Simulation summary

orthorhombic Mg3Cs2S4 in No. 72 was studied in r2SCAN+rVV10, where its number of 5p electrons per cesium atom in filled states equals 6.0, its centre of gravity of the occupied Cs 5p states with respect to the top of the valence band equals -7.36 eV, its number of 3p electrons per sulfur atom in filled states equals 5.4 and its centre of gravity of the occupied S 3p states with respect to the top of the valence band equals -1.06 eV.